{"formula": "Cu2GeTe3", "sg": "Imm2", "case": "-0.75% uniaxial strain along [001]", "xc": "GGA-PBEsol", "volume per atom [Å³ per atom]": 26.1}
{"formula": "Sr2AuP", "sg": "R3m, No. 160", "case": "lattice parameters set to Ba2AuP values", "xc": "r²SCAN", "theoretical band gap Eg [eV]": 0.95}